Simulation summary

ordered Hf₀.₅Zr₀.₅N (No. 187) (uniaxial strain ∥ [0001]: +1.2%) was studied in vdW-DF-C09 (remark: doubtful), where its average Fermi velocity equals 5.749 10⁵ m/s. cubic SrNbO₃ was studied in DFT-PBE, where its density equals 5.689 g/cm³, its ⟨d_NN⟩ equals 2.196 Å, its a-axis length equals 4.056 Å and its mean distance between the niobium site and the 6 closest atoms equals 2.028 Å. When it is measured, a = 4.023 Å (cubic perovskite). Within DFT-PBE, CaCdAlSi₂ (No. 156) (at the lattice parameters of SrCdAlSi₂) is found to have a ⟨d_NN⟩ of 2.736 Å and a mean distance between the calcium site and the 6 closest atoms of 3.179 Å. MnPO₃ (No. 12) was studied in r2SCAN0, where its magnetization M equals 0.00 Bohr magnetons per atom. Zr₃C₂ (No. 194) was studied in MACE-MPA-0 (machine-learned potential) (remark: without LO-TO splitting), where its ω_max(Γ) equals 574 cm^-1. ordered Zr₀.₆Hf₀.₄O₂ (No. 12) was studied in DFT-PBEsol, where its calculated smallest valence-to-conduction band gap at the same k-point equals 3.664 eV. 4H-SiC (P63mc) was studied in HSE06@PBE, where its calculated E_g equals 3.18 eV. Experimentally, SiC (P63mc) has a band gap of 3.25 eV (4H, indirect). SrMn₂O₃ (No. 65) was studied in DFT-PBEsol, where its a-axis length equals 3.892 Å, its unit-cell edge length b equals 11.59 Å, its c-axis length equals 3.470 Å, its density equals 5.207 g/cm³ and its ⟨d_NN⟩ equals 2.030 Å.